DFT results

Formula; Symmetry; Case; Method; Remark; Result
theta-Al2O3; C2/m; complex formed by Mg replacing Al and Si replacing Al, charge -1, spin 1/2, on the Al site with 4 O at a mean 1.77 Å and the Al site with 6 O at a mean 1.93 Å, about C1 symmetry, nucleus: Mg with 6 O at 2.00 to 2.13 Å, part of the defect, 3.36 Å from the atom with the most spin; HSE06; "this charge is never the stable one; the isotropic part lacks core polarization"; "principal value of A(²⁵Mg) with the lowest magnitude -0.03 MHz; ²⁵Mg principal hyperfine coupling constant of intermediate magnitude -0.03 MHz; largest-magnitude ²⁵Mg A-tensor eigenvalue -0.19 MHz"
zinc blende ZnO with Se on 4.17% of the anion sites; -; stress-free, Zn48O46Se2 cell; r2SCAN+rVV10; not checked against measurements; relative energy with respect to the wurtzite phase 17.4 meV per formula unit
clean h-La2O3(0001) surface; -; "O atom (in CHO2; bonded to C, and to La of the surface; accepting an H bond from O) of reacted HCOOH (split into CHO2 (on La) and H (on O)), adsorbate coverage of 0.83 per nm²"; r2SCAN+rVV10; other products may be lower; "r(O-C) 1.25 Å; O–La bond length to the surface 2.54 Å; H···acceptor distance of the hydrogen bond accepted from O 2.23 Å; height relative to the topmost heavy atom of the surface before adsorption 1.9 Å"
diamond cubic Si; Fd-3m; complex formed by substitutional Zn and an interstitial Co atom, spin state with total moment 0 μB for defect charge +1 and 1 μB for defect charge 0; HISS; "may be a broken-symmetry spin state; the spin is unsure; from an extrapolated curve; such barriers missed their lab check, and real ones can be far lower"; "classical electron-capture energy barrier from the crossing of the configuration-coordinate curves, initial charge +1 1.52 eV; classical activation energy for hole capture at charge 0, from the CC diagram 0.01 eV"
amorphous In-Ga-Zn oxide (In:Ga:Zn = 1:2:1); -; O atom (neighbours Ga at 1.83 Å (which has 4 O), Ga at 1.90 Å (5 O), Zn at 1.92 Å (4 O)), defect-free, quenched sample 5, 1 eV broadening, energy scale calibrated to ZnO's measured peak; r2SCAN with a full core hole; "not checked against measurements; a learned potential made the glass"; "O K-edge XAS peak cross-section (1st of 3 peaks) 0.93 Mb; cross section at the 2nd of 3 maxima in the O K-edge NEXAFS 1.06 Mb; oxygen K-edge X-ray absorption cross section at peak 3 of 3 0.44 Mb"
a-HfO2 with 6.7 F/nm²; -; etch step *HfF4 + HCl(g) → *HfF4-Cl + H (on 1 O), where Cl is shared with Hf (HCl splitting its H-Cl bond), Hf site, CN = 7, starting bonds (Å): O 1.96/2.03/2.03, F 2.16/2.18/2.25/2.43, cell 1.19 nm²; RPBE//r2SCAN+rVV10; "not checked against measurements; a barrierless path may exist; a higher saddle may lie on the way; one patch of a glass that a learned potential made; one site of one small amorphous model; other bonds change too; the product isn't quite the equation's; the saddle covers only a later part of the step; the saddle covers only part of the step; the saddle may be that of another motion; the surface is metastable, as it has a lower form"; E_a,rev 0.49 eV
bilayer of a-HfO2 on top of a-InGaZn4O7; -; "O vacancy (charge +2; 2.0 Å into the amorphous InGaZn4O7 from the interface; nearest its centre are O at 0.8 Å, Ga at 1.8 Å and Zn at 2.1 Å) in a stack"; PBEsol on HSE06 geometries; "atoms' shifts narrowly missed their lab check; one small model of the interface; includes a wider rearrangement of the stack; atoms move off their sites"; "defect-induced initial-state ΔE_B(O 1s) for one atom at a distance of 0.8 Å from the defect center 0.09 eV; defect-induced initial-state ΔE_B(Ga 2p) for one atom at a distance of 1.8 Å from the defect center 0.89 eV; defect-induced initial-state ΔE_B(Zn 2p) for one atom at a distance of 2.1 Å from the defect center 0.24 eV; defect-induced initial-state ΔE_B(Zn 2p) for one atom at a distance of 2.5 Å from the defect center -0.44 eV; defect-induced initial-state ΔE_B(O 1s) for one atom at a distance of 2.7 Å from the defect center 0.58 eV; defect-induced initial-state ΔE_B(Zn 2p) for one atom at a distance of 2.7 Å from the defect center 0.41 eV"
otherwise unpassivated GaN(10-10) surface; -; "reaction H2O(g) + Cl* → OH* + HCl(g) (exchange with a surface group; the molecule's H atom bonds to the surface group's Cl atom, and the rest of the molecule stays on the surface) at a surface Ga atom, neighbouring N capped by H, 1.32 nm² simulation cell"; RPBE//r2SCAN+rVV10; not checked against measurements; "E_ads before reaction (negative = bound) -1.07 eV; reaction energy ΔE, separated reactants → separated products 0.98 eV"
wurtzite AlN doped with Ca on 6.25% of cation sites and charge-compensated by vacancies on 2.08% of the N sites; -; zero external stress, single Al45Ca3N47 SQS cell, concerted ferroelectric switching via layered hexagonal geometry; r²SCAN; "the same calculation in r2SCAN+rVV10 missed its lab check; real films switch at far lower fields"; "intrinsic switching field from the maximum slope of the energy path, forward 29.1 MV/cm; intrinsic coercive field from the maximum slope of the switching path, backward 29.8 MV/cm"
zincblende GaAs; -; complex formed by N replacing As and an As vacancy, charge +3, Cs symmetry, local vibrational mode: the 2nd highest of 3; r²SCAN; -; "harmonic wavenumber ν̃ 449 cm^-1; harmonic wavenumber for a supercell of 64 lattice sites with single-k-point sampling 451 cm^-1; harmonic vibrational frequency with the defect's ¹⁴N replaced by ¹⁵N 435 cm^-1"
4H-SiC; -; complex formed by B replacing Si and Sc replacing Si, 4H polytype, charge -1, spin 1/2, on the hexagonal site of Si and the quasi-cubic site of Si, about Cs symmetry, nucleus: C with 4 Si at 1.87 to 1.90 Å, 2.81 Å from the atom with the most spin, mean of 2 alike; r2SCAN on HSE06 geometries; -; integrated spin magnetization in the atom's Voronoi volume 0.050 electrons
vacancy on the Ga site near the interface of HfO2 and GaN (0001); -; d = 4.2 Å from interface 2 into GaN, (000-1) N-face of GaN abutting HfO2, NN: 4 N; HSE06; "one site in one model; this method missed its lab check"; A_iso(14N) of the atom with the highest spin population, q = -1 18.3 MHz
C-type Y2O3; -; vanadium replacing Y, charge -1, spin 3/2, on the Y site with 6 O at a mean 2.28 Å, about S6 symmetry, nucleus: Y with 6 O at 2.23 to 2.33 Å, 3.45 Å from the atom with the most spin, mean of 6 alike; HSE06; "hardly checked against measurements for such a metal; the isotropic part lacks core polarization"; "smallest-magnitude principal value of the ⁸⁹Y hyperfine tensor -0.60 MHz; ⁸⁹Y hyperfine A-tensor eigenvalue of second-largest magnitude -0.70 MHz; largest-magnitude principal component of A(⁸⁹Y) -0.92 MHz"
vapor-phase conversion of RhHF5 and BH3 into RhH2F4 and BH2F by exchange of ligands; -; -; r2SCAN-D4//ωB97X-D3(BJ); "not checked against measurements; a species has a lower, rearranged form; a species is a high-lying quartet, not what would really form"; 298 K reaction enthalpy -149.4 kJ/mol
substitutional W (Ni site) at the (101) twin boundary of NiSi in the MnP structure; -; solute coverage 1.98 atoms/nm²; LAK + Landauer transport; "the same calculation in r2SCAN missed its lab check on pure metals' clean boundaries; a lower structure may exist; may not be converged"; "excess specific resistance relative to the clean boundary 1.27 fΩ m²; RA 3.02 fΩ m²; mean probability of electron backscattering at the interface 65.2 %; Landauer conductance per unit area 0.2157 ×10¹⁵ S/m²"
IrO2; P42/mnm; interstitial Cl, most stable site, Cl taken from Cl2 gas; r2SCAN+rVV10 on rescaled r2SCAN geometries; not checked against measurements; "dissolution energy neglecting zero-point vibrations 5.99 eV; solution energy E_sol with r²SCAN ZPE 6.04 eV"
the aqueous cleavage of the Si-N bond of Si(NHSiH3)2(OH)-NHSiH3 (a cluster model of silicon nitride) by F⁻ with NH4⁺; -; 3 further explicit waters, etchant at 1 mol/L, its parts already together, associative path; ωB97M-V/C-PCM//B3LYP-D4; this method missed its lab check; "Gibbs free energy change at 25 °C from the separated reactants to transition state 1 (Si-F bond-forming step) 49.7 kJ/mol; ΔG of the first intermediate (adduct) vs. separated reactants at 25 °C 34.8 kJ/mol; ΔG of TS2 vs. separated reactants (H transfer, 25 °C) 48.8 kJ/mol; G_rel of intermediate 2 (adduct, 25 °C, reference: reactants at infinite separation) 18.2 kJ/mol; free energy at 25 °C of the third activated complex (cleavage of the Si-N bond) with the separated reactants taken as zero 23.1 kJ/mol"
amorphous gallium-zinc oxide (1:5 Ga:Zn); -; "Zn atom (bonded to 4 O; 2.82 Å from the defect) at an O vacancy (charge 0; the missing O was bonded to 1 Ga and 3 Zn; nearest metals Ga at 1.5 Å, Zn at 1.6 Å, Zn at 2.7 Å, Zn at 2.8 Å and Zn at 3.1 Å)"; r²SCAN; "not checked against measurements; a learned potential made the glass; with the core hole its sign may differ"; "Zn 1s XPS binding energy shift (initial-state approximation) referenced to the mean of all Zn sites in the defect-free film 0.66 eV; change in the atom's initial-state Zn 1s binding energy on introducing the defect 0.05 eV"
*Hf(NH2)F2 → *Hf(NH)F2 + *H on the Hf/N-terminated HfN(100) facet; -; -; optB88-vdW//rev-vdW-DF2; "the same calculation in rev-vdW-DF2 missed its lab check; the barrier may be too low, as DFT didn't follow the whole path"; activation energy (E_a) relative to the adsorbed reactant state 0.83 eV
ZnS(110) (B3 structure) with a partially dissociated H2S layer (1:1 with surface Zn, one-third present as SH + H); -; band of the skeletal bend at Mo bonded to Cl, two O and S (one mode per cell) at the reacting site after the step S-H* + MoO2Cl2 → S-MoO2Cl* + HCl, 1.2 nm² surface cell; PBEsol; "not checked against measurements; the product may have lower forms"; IR intensity per cell from the dynamic dipole normal to the surface 0.2 km/mol
clean Al(111); -; ordered monolayer of the carboxylic acid C13H26O2 (R-COOH → RCOO* + ½ H2, R = dodecyl), areal density 4.84 nm⁻², 1-molecule supercell; rev-vdW-DF2; not checked against measurements; substrate work function before coating 4.32 eV
polar orthorhombic (Pca21) ZrO2 with N on 1.56% of the anion sites and H on 1.56% of the anion sites; -; stress-free, Zr32O62NH cell, uniform polarization reversal with the polar and spacer layers swapping roles; r²SCAN; not checked against measurements; "transition-state energy for polarization switching, relative to the initial polar state 46.7 meV per formula unit; E_reversed − E_initial (dopants fixed in place) 17.5 meV per formula unit; half of the polarisation reversal 2P_s along the c-axis 51.1 μC/cm²"
monoclinic Ga2O3; -; Tc replacing Ga, charge +2, spin 1, on the Ga site with 6 O at a mean 2.00 Å, about C1 symmetry, nucleus: Tc with 6 O at 1.84 to 2.05 Å, part of the defect and with the most spin; HSE06; "transition-metal guests' couplings missed their lab check; the orbital term is left out, and may be large"; "⁹⁹Tc principal hyperfine coupling constant of smallest magnitude -198 MHz; ⁹⁹Tc principal hyperfine coupling constant of intermediate magnitude -391 MHz; principal value of A(⁹⁹Tc) largest in magnitude -398 MHz; core spin-polarization term in the contact hyperfine coupling of technetium-99 -82.6 MHz"
ZrB2; P6/mmm; Pt migration by the vacancy mechanism, on Zr's site, paired with a vacancy of Zr; RPBE on r2SCAN geometries; "the same calculation in r2SCAN missed its lab check; may not be converged with the cell's size; an upper bound"; extrinsic diffusion activation energy (fixed vacancy concentration) 3.92 eV